{"formula": "Na₁₆In₂S₇", "sg": "P4/mmm", "xc": "r2SCAN+rVV10", "density [g/cm³]": 2.35, "energy above competing phases [meV/atom]": 34, "cohesive energy [eV/atom]": 2.87, "states at Fermi level [per eV per atom]": 0.07}
{"formula": "Li₂CoRhO₄", "sg": "P2/m", "xc": "GGA-PBEsol", "net moment [μB/atom]": 0.0}